Calculated properties

DFT (LDA) run on Li2NbSbO6 (R3, No. 146), ordered R3 structure with 54% unlike-atom pairs finished: energy measured from that of the R3 ordering with an unlike-pair fraction of 46% = 11.37 meV/atom
SevenNet-l3i5 (machine-learned potential) run on LuGa2AlO6 (R3, No. 146), ordered R3 structure with 54% unlike-atom pairs finished: energy measured from that of the R3 ordering with an unlike-pair fraction of 46% = -1.893 meV/atom
DFT (LDA) run on Sc2InAlO6 (R3, No. 146), ordered R3 structure with 54% unlike-atom pairs finished: energy measured from that of the R3 ordering with an unlike-pair fraction of 46% = 7.606 meV/atom
DFT-PBE run on CdZnSn2O6 (R3, No. 146), ordered R3 structure with 54% unlike-atom pairs (remark: doubtful: it includes the strain energy of another functional's geometry) finished: energy measured from that of the R3 ordering with an unlike-pair fraction of 46% = 34.69 meV/atom